surface reaction HCHO(ads) → CH2(ads) + O(ads) on Cp-covered Ru(0001) (1.9 Cp nm⁻²), lateral cell area: 1.59 nm² by harmonic transition-state theory on RPBE//rev-vdW-DF2 => lg(k_fwd/s⁻¹) at 200 °C 3.9, lg(k_fwd/s⁻¹) at 300 °C 5.5, lg(k_fwd/s⁻¹) at 400 °C 6.7, log10 k_b (s⁻¹ per site, unit coverages) at 300 °C -2.0